Simulation summary

Q: What does DFT-r2SCAN give for Ge<sub>Zr</sub>–Hf<sub>Zr</sub> in m-ZrO<sub>2</sub> (in the q = -2 charge state) (remark: such values missed their lab check, which had only other elements)?
A: The Zr 3d binding energy shift relative to defect-free bulk in the initial-state approximation (single atom 3.3 Å from the defect centre) is -0.40 eV, the Zr 3d binding energy shift relative to defect-free bulk in the initial-state approximation (single atom 3.7 Å from the defect centre) is -0.43 eV, the Zr 3d binding energy shift relative to defect-free bulk in the initial-state approximation (single atom 4.2 Å from the defect centre) is -0.43 eV and the Zr 3d binding energy shift relative to defect-free bulk in the initial-state approximation (single atom 4.4 Å from the defect centre) is -0.24 eV.